Computed values

## one nickel atom on free-standing monolayer 1H-MoS2 with oxygen in place of one sulfur of the upper face, as adsorbed, incident from above
r2SCAN+rVV10 results
Bader charge of Ni: 0.50 e
Hirshfeld moment of Ni: 0.00 μB
net spin moment: 0 μB
shortest Ni-O distance: 2.03 Å
shortest Ni-S distance: 2.09 Å
shortest Ni-Mo distance: 2.42 Å

## bare NiSi (010) substrate (Pnma axes, b < a, c), surface Ni atom (bonded to H and 5 Si, and to Si of the adsorbate; 0.2 Å above the adsorbate-free surface's top heavy atom) beside reacted SiH4 (split into SiH3 (on Ni and Si) and H (on Si)), 0.89 nm⁻² coverage
r2SCAN on r2SCAN+rVV10 geometries results
remark: the thin slab distorts; the surface is metastable, as it has a lower form; other products may be lower
Bader charge of Ni (ground state): -0.20 e
Bader charge of Ni (with the core hole, counting its charge): 0.12 e

## pristine NiAl(110), surface Ni atom (bonded to 6 Al and 4 Ni, and to C of the adsorbate; 0.1 Å above the adsorbate-free surface's top heavy atom) beside intact adsorbed Co(CO)3(NO), 1.08 nm⁻² coverage
r2SCAN on r2SCAN+rVV10 geometries results
Bader charge of Ni (ground state): -1.11 e
Bader charge of Ni (with the core hole, counting its charge): -0.49 e

## WC (P-6m2), Ni migration by the interstitial mechanism
DFT-r2SCAN results
Bader charge of Ni (in the lowest state): -0.33 e
magnetic moment of Ni (in the lowest state): 0.0 μB
relaxation volume (in the lowest state): 12.8 Å³
shortest Ni-C distance (in the lowest state): 1.83 Å
shortest Ni-W distance (in the lowest state): 2.33 Å

## one Ni adatom on freestanding monolayer h-BN with a single V_B, in-plane lattice expanded by 4% biaxially, at its final position after adsorption
r2SCAN+rVV10 results
Bader charge of Ni: 1.07 e
Hirshfeld moment of Ni: 0.76 μB
net spin moment: 1 μB
shortest Ni-N distance: 1.79 Å